## GaAlBi<sub>2</sub> (R3m), neutral point defect Vac<sub>Ga</sub>, 28-atom simulation cell, with respect to the elemental phases
HSE06 results
remark: doubtful: it includes the strain energy of another functional's geometry
formation energy E<sub>f</sub>: 1.98 eV

## Sr<sub>2</sub>RuGa (R3m), neutral point defect Ga<sub>Ru</sub>, 28-atom simulation cell, with respect to the elemental phases
PBEsol results
formation energy E<sub>f</sub>: -0.82 eV

## KCdCO<sub>3</sub>F (P-6c2), neutral point defect Vac<sub>F</sub>, 42-atom simulation cell, with respect to the elemental phases
r2SCAN results
formation energy E<sub>f</sub>: 5.42 eV

## LaPt<sub>3</sub>Sn (P4mm), neutral point defect Vac<sub>La</sub>, 30-atom simulation cell, with respect to the elemental phases
PET-OMat-S (machine-learned potential) results
formation energy E<sub>f</sub>: 4.32 eV

## Fr<sub>2</sub>PoCl<sub>4</sub>Br<sub>2</sub> (I4/mmm), neutral point defect Vac<sub>Br</sub>, 36-atom simulation cell, with respect to the elemental phases
r2SCAN results
formation energy E<sub>f</sub>: 2.00 eV

## La<sub>3</sub>N<sub>2</sub>S (P-3m1), neutral point defect C<sub>i</sub>, 24-atom simulation cell, with respect to the elemental phases
HSE06 results
remark: doubtful: it includes the strain energy of another functional's geometry
formation energy E<sub>f</sub>: 0.94 eV

## CdGa<sub>2</sub>SiO<sub>6</sub> (P-3m1), neutral point defect Vac<sub>Ga</sub>, 40-atom simulation cell, with respect to the elemental phases
r²SCAN-L results
remark: doubtful: it includes the strain energy of another functional's geometry
formation energy E<sub>f</sub>: 7.71 eV

## ScZr<sub>2</sub>InN (P4/mmm), neutral point defect Sc<sub>Zr</sub>, 30-atom simulation cell, with respect to the elemental phases
PBEsol results
formation energy E<sub>f</sub>: -0.50 eV

## SbSeCl (P2<sub>1</sub>/m), neutral point defect Se<sub>Cl</sub>, 24-atom simulation cell, with respect to the elemental phases
rVV10 results
formation energy E<sub>f</sub>: 1.58 eV

## TiAu<sub>2</sub>Sn (P4/mmm), neutral point defect Ti<sub>Au</sub>, 32-atom simulation cell, with respect to the elemental phases
SOGGA11 results
remark: doubtful: it includes the strain energy of another functional's geometry
formation energy E<sub>f</sub>: -0.41 eV

## Cd<sub>6</sub>SSe<sub>3</sub>Te<sub>2</sub> (Cm), neutral point defect Vac<sub>Te</sub> (site 2 of 2), 24-atom simulation cell, with respect to the elemental phases
PET-MAD-S 1.6 (machine-learned potential) results
formation energy E<sub>f</sub>: 2.68 eV

## HfNbNiSi<sub>2</sub> (C2/m), neutral point defect Vac<sub>Hf</sub>, 30-atom simulation cell, with respect to the elemental phases
r2SCAN results
formation energy E<sub>f</sub>: 3.57 eV

## Zr2PdSi2 (Immm), neutral Si vacancy, 35-atom cell, from the pure elements
LDA results
remark: doubtful: it includes the strain energy of another functional's geometry
formation energy E<sub>f</sub>: 3.29 eV

## Ru<sub>6</sub>Pt (C2/m), neutral point defect C<sub>i</sub>, Ru-rich environment, 35 atoms per supercell
r²SCAN+SOC results
remark: doubtful: it includes the strain energy of another functional's geometry
formation energy E<sub>f</sub>: 0.33 eV

## Ca<sub>2</sub>ZrPd<sub>9</sub> (P4/mmm), neutral point defect Zr<sub>i</sub>, 24-atom simulation cell, with respect to the elemental phases
TM results
remark: doubtful: it includes the strain energy of another functional's geometry
formation energy E<sub>f</sub>: 1.76 eV

## Ge<sub>2</sub>Si<sub>5</sub>C<sub>5</sub>Sn<sub>2</sub> (R3m), neutral point defect Vac<sub>Ge</sub> (site 1 of 2), 42-atom simulation cell, with respect to the elemental phases
r2SCAN results
remark: doubtful: two programs disagree under PBEsol
formation energy E<sub>f</sub>: -0.08 eV

## Fe13Co3 (P4/mmm), neutral Fe-on-Co antisite (site 1 of 3), 32-atom cell, Co-rich
r2SCAN results
formation energy E<sub>f</sub>: 0.59 eV

## Na8Cu5O10 (Cm), neutral Cu vacancy (site 2 of 3), 46-atom cell, from the pure elements
PET-OMat-S (machine-learned potential) results
formation energy E<sub>f</sub>: 0.39 eV

## Ta<sub>2</sub>VPd<sub>9</sub> (P4/mmm), neutral point defect N<sub>i</sub>, 24-atom simulation cell, with respect to the elemental phases
BEEF-vdW results
remark: not the ground state; doubtful: it includes the strain energy of another functional's geometry
formation energy E<sub>f</sub>: 0.77 eV

## Zr<sub>2</sub>RuGe<sub>2</sub> (P4/mbm), neutral point defect Vac<sub>Ge</sub>, 30-atom simulation cell, with respect to the elemental phases
PBEsol results
formation energy E<sub>f</sub>: 3.31 eV

## CaY<sub>3</sub>Si<sub>8</sub> (P-4m2), neutral point defect Vac<sub>Y</sub> (site 1 of 2), 24-atom simulation cell, with respect to the elemental phases
BEEF-vdW results
remark: doubtful: it includes the strain energy of another functional's geometry
formation energy E<sub>f</sub>: 2.64 eV

## Zn<sub>3</sub>Se<sub>2</sub>Te (P3m1), neutral point defect Se<sub>Te</sub>, 24-atom simulation cell, with respect to the elemental phases
HSE06 results
remark: doubtful: it includes the strain energy of another functional's geometry
formation energy E<sub>f</sub>: -0.67 eV

## Cs3As2Cl9 (P-3m1), neutral Cs vacancy (site 2 of 2), 28-atom cell, from the pure elements
r2SCAN results
formation energy E<sub>f</sub>: 5.01 eV

## Sr<sub>3</sub>AuIn<sub>3</sub>Ge<sub>2</sub> (P31m), neutral point defect In<sub>Ge</sub>, 27-atom simulation cell, with respect to the elemental phases
LDA results
remark: doubtful: it includes the strain energy of another functional's geometry
formation energy E<sub>f</sub>: 0.54 eV

## TaWCN (P-6m2), neutral point defect Vac<sub>W</sub> (next to 6 C), 32-atom simulation cell, with respect to the elemental phases
PET-MAD-S 1.6 (machine-learned potential) results
formation energy E<sub>f</sub>: 5.71 eV

## W<sub>3</sub>MoN<sub>4</sub> (Pmn2<sub>1</sub>), neutral point defect B<sub>i</sub>, 32-atom simulation cell, with respect to the elemental phases
MS-B86bl results
remark: doubtful: it includes the strain energy of another functional's geometry
formation energy E<sub>f</sub>: 2.27 eV

## Co<sub>2</sub>N (Pbcn), neutral point defect Co<sub>N</sub>, N-rich environment, 24 atoms per supercell
PET-OMat-S (machine-learned potential) results
formation energy E<sub>f</sub>: 3.47 eV

## Y<sub>3</sub>Au<sub>4</sub>Si<sub>4</sub> (Immm), neutral point defect Si<sub>Au</sub> (4-fold site), 33-atom simulation cell, with respect to the elemental phases
r2SCAN results
formation energy E<sub>f</sub>: 1.08 eV

## HfZrTi<sub>2</sub>N<sub>4</sub> (R-3m), neutral point defect Zr<sub>Ti</sub>, 32-atom simulation cell, with respect to the elemental phases
SevenNet-0 (machine-learned potential) results
formation energy E<sub>f</sub>: 0.28 eV

## Be2Hf (P6/mmm), neutral N interstitial, 36-atom cell, Hf-rich
PBEsol results
formation energy E<sub>f</sub>: -2.44 eV

## Li<sub>2</sub>YBiTe<sub>4</sub> (P2/m), neutral point defect Li<sub>Te</sub> (next to 2 Bi, 3 Li and 1 Y), 32-atom simulation cell, with respect to the elemental phases
PBEsol results
remark: doubtful
formation energy E<sub>f</sub>: 1.46 eV

## GaAl3N4 (P-1), neutral Al vacancy (site 2 of 3), 32-atom cell, from the pure elements
PBEsol results
remark: doubtful: it relaxed to a cell whose proportions differ from the given one's by over 8%
formation energy E<sub>f</sub>: 7.65 eV